Calculated properties

When Pb substituting for V in 1T-VSe2 [P-3m1] (25% Pb) is calculated with r²SCAN+D3(BJ), the D(E) averaged from about 0.4 eV below to about 0.4 eV above E_F is 0.554 states/eV per atom, the spin polarization near the Fermi level is 39.60 %, the total spin magnetic moment of the cell is 3.796 μ_B and the largest on-site spin moment is 1.593 μ_B.
We ran hybrid DFT (HSE06) on the neutral boron vacancy in tetragonal MgRh2PtB [P4/mmm] (supercell of 30 atoms) and found that its D(E) averaged from about 0.4 eV below to about 0.4 eV above E_F is 0.601 states/eV per atom.
We ran DFT (LDA) on an antimony atom occupying a selenium lattice site (next to 2 Ti and 1 Zr) in monoclinic ZrTiSe4 [P2/m] (site fraction 1/16) and found that its D(E) averaged from about 0.4 eV below to about 0.4 eV above E_F is 0.344 states/eV per atom.
When a neutral interstitial oxygen atom in hexagonal NiCu15 [P-6m2] (supercell of 48 atoms) is calculated with DFT (r2SCAN), the D(E) averaged from about 0.4 eV below to about 0.4 eV above E_F is 0.340 states/eV per atom.
We ran rVV10 on Mg substituting for Ti in 1T-TiSe2 [P-3m1] (1 in 9) and found that its D(E) averaged from about 0.4 eV below to about 0.4 eV above E_F is 0.318 states/eV per atom.
We ran DFT (PBEsol) on orthorhombic Ni4CuRhAl8 [Cmmm] and found that its D(E) averaged from about 0.4 eV below to about 0.4 eV above E_F is 0.706 states/eV per atom, its VRH shear modulus G is 52.10 GPa, its Young's modulus E in the Hill approximation is 136.1 GPa, its highest Gamma-point phonon wavenumber of the calculated cell is 362.2 1/cm, its enthalpy of mixing ΔH_mix from the I4/mmm end members Ni2CuAl4 and Ni2RhAl4 is 16.38 meV atom⁻¹ and its ν_VRH is 0.306.
We ran DFT (PBEsol) on the neutral silver vacancy in tetragonal Ag4SnSe5 [I4/m] (supercell of 40 atoms) and found that its D(E) averaged from about 0.4 eV below to about 0.4 eV above E_F is 0.483 states/eV per atom.
When a neutral Ag vacancy (site 1 of 3) in Ba2Ag4BiAs3 [P-4m2] (30-atom cell) is calculated with DFT (r2SCAN), the D(E) averaged from about 0.4 eV below to about 0.4 eV above E_F is 0.343 states/eV per atom.
We ran vdW-DF-cx on a cobalt atom occupying an iridium lattice site (5-fold site) in orthorhombic LaIr2SnGe [Cmme] (site fraction 1/12) and found that its D(E) averaged from about 0.4 eV below to about 0.4 eV above E_F is 0.611 states/eV per atom.
When Na substituting for Zr in Sc3Zr [P-6m2] (1 in 9) is calculated with DFT (PBEsol), the D(E) averaged from about 0.4 eV below to about 0.4 eV above E_F is 1.540 states/eV per atom.
We ran DFT (PBEsol) on Ti substituting for W in HfTaW2Si2 [Fmm2] (25% Ti) and found that its D(E) averaged from about 0.4 eV below to about 0.4 eV above E_F is 0.650 states/eV per atom.
We ran r²SCAN+SOC on orthorhombic Y7Au2Te2 [Imm2] and found that its D(E) averaged from about 0.4 eV below to about 0.4 eV above E_F is 0.832 states/eV per atom.